Calculated properties

PET-OMat-S (machine-learned potential) run on (11-20) ZrNb2CrC4 surface [R3m], thickness t = 7.9 Å finished: surface energy = 2.41 J/m²
GGA-PBEsol run on (11-20) CrTiHfN3 surface [P3m1], thickness t = 7.7 Å (remark: not the ground state) finished: surface energy = 2.72 J/m²
r²SCAN run on WNi2Co [Ama2] (remark: doubtful: the cells may be in different spin or electronic states, so their differences needn't come from the stated change) finished: formation energy = 0.03 eV per atom
r²SCAN+rVV10 run on Ti3Ir2NiInAl2 [Amm2], (010) surface, 12.5 Å film finished: work function = 4.42 eV
MS1 run on SiO2 [C2/c], vanadium on the Si site (site 2 of 2), 1-in-18 replacement finished: net spin moment of the cell = 1 μB, largest spin moment on one atom = 0.940 μB
GGA-PBEsol run on CaNiCN, (100) film, about 9 Å thick (on the ordered crystal's own axes) finished: lattice constant a = 3.424 Å, lattice constant b = 7.359 Å, mean distance to the nearest neighbour = 1.754 Å, height between the outermost atoms = 6.927 Å
HSE run on InGa5Al2N8 [Cm], P on the N site (P_N) (site 1 of 8), 1-in-16 replacement finished: calculated widest gap near the Fermi level = 2.261 eV, calculated gap between filled and empty levels = 2.261 eV
PBEsol+DMFT run on ZrMn6Ge6 [P6/mmm], (10-11) surface, 3.8 Å film finished: largest lasting moment of a d shell in the paramagnet = 2.890 μB, largest instantaneous moment of a d shell = 3.214 μB
HSE run on Zr3TiO8 [I-42m], neutral Ti-on-Zr antisite (8-fold site), 24-atom cell finished: calculated widest gap near the Fermi level = 3.991 eV, calculated gap between filled and empty levels = 3.991 eV
r²SCAN run on Nb4Mo3Ru2 [P-3m1], (10-10) surface, 7.7 Å film finished: surface energy = 2.84 J/m²
TM run on Ti5TaRu6 [Immm], neutral Ta-on-Ru antisite (next to 2 Ta and 6 Ti), 24-atom cell (remark: doubtful: the average over energy may be far from the value at the Fermi level itself, and can even change the other way) finished: density of states within about 0.4 eV of the Fermi level = 0.370 states/eV per atom
LDA run on Cd5Se4Te [I-4], (100) surface, 4.9 Å film (remark: doubtful: it includes the strain energy of another functional's geometry) finished: surface energy = 0.54 J/m²